Calculations on tetragonal Cd3WN4 (cadmium tungsten nitride) [I-42m] with DFT-r2SCAN yield a net magnetization of 0.00 μB/atom. Calculations on rhombohedral Th5N4H8 [R-3m] with DFT-r2SCAN yield an atomic volume of 13.3 A^3/atom. Calculations on rhombohedral BaGdO2 (barium gadolinium oxide) [R-3m] with DFT-r2SCAN yield a modulus of elasticity in shear of 64 GPa and an E-modulus of 159 GPa. Calculations on trigonal Ni5Sb4O15 [P-3] with DFT-r2SCAN yield an E_f of -1.34 eV/atom. Calculations on rhombohedral Ga2GeTe4 [R-3m] with r2SCAN+rVV10 yield a bulk modulus B0 of 29 GPa. Calculations on Lu2O2Te [Pnma] with DFT-r2SCAN yield a decomposition energy (negative if stable) of -91 meV per atom. With DFT-r2SCAN, we obtain for the (001) surface of t-Na3SbS4 a surface energy γ of 0.28 J m-2. Calculations on tetragonal MgAl2GeP4 [I-4] with DFT-r2SCAN yield a modulus of elasticity in shear of 43 GPa and an E-modulus of 110 GPa. Calculations on hexagonal NaTi5O4 (sodium titanium oxide) [P63/mmc] with r2SCAN+rVV10 yield an atomic volume of 11.4 A^3/atom. With DFT-r2SCAN, we obtain for tetragonal Sr12Ge3SiO8 [P42/nmc] an E_f of -2.18 eV/atom. With DFT-r2SCAN, we obtain for orthorhombic BaNi2B2 (barium nickel boride) [Cmcm] a modulus of elasticity in shear of 39 GPa and an E-modulus of 101 GPa. With DFT-HSE06, we obtain for orthorhombic RbYGeO4 [Pnma] a calculated E_gap of 5.22 eV. Calculations on monoclinic RbPd2Sb2 (rubidium palladium antimonide) [C2/m] with r2SCAN+rVV10 yield a net magnetization of 0.00 μB/atom. With DFT-r2SCAN, we obtain for tetragonal Yb4SiTe2 [I-42d] an atomic volume of 27.4 A^3/atom. With r2SCAN+rVV10, we obtain for tetragonal Nd5Zn4I (neodymium zinc iodide) [P4/mmm] a modulus of elasticity in shear of 25 GPa and an E-modulus of 64 GPa. Calculations on the (021) surface of LaHg2Ga3 [Cmcm] with DFT-r2SCAN yield an E_vac − EF of 3.53 eV. With r2SCAN+rVV10, we obtain for Gd4Si3 [I-43d] (remark: the magnetic order is undecided) a maximum local magnetic moment of 7.10 μ_B, a magnetisation μ0M of 0.00 T, a modulus of the electron spin polarization P(EF) of 0.00 % and a ferromagnetic stabilization energy relative to the lowest competing magnetic order of -15.6 meV per magnetic atom. With DFT-r2SCAN, we obtain for Hg2Pd2O7 [Fd-3m] an atomic volume of 11.9 A^3/atom. Measurements on MgSe (F-43m) find a band gap of 4.0 eV (zincblende). With HSEsol, we obtain for zinc-blende MgSe [F-43m] a calculated E_gap of 3.55 eV. Calculations on monoclinic GeWO4 [P21/c] with DFT-r2SCAN yield a calculated Eg (direct) of 2.21 eV. With the study of adsorption in HSE06+D4 (starting from r2SCAN+rVV10's structures), we obtain for the (01-111) surface of Co2Ni5Ga4Sb4 [R-3m] a ΔE_ads of C (HSE06-D4) of 2.56 eV. Calculations on orthorhombic BaSrTiO4 (barium strontium titanium oxide) [Pnma] with DFT-r2SCAN yield a modulus of elasticity in shear of 66 GPa and an E-modulus of 168 GPa. Calculations on the (100) surface of tetragonal ScTa4C4 (scandium tantalum carbide) [I4/m] with DFT-r2SCAN yield an E_vac − EF of 3.29 eV. Calculations on cubic Sc2Ir2O7 (scandium iridium oxide) [Fd-3m] with DFT-r2SCAN yield an atomic volume of 10.9 A^3/atom.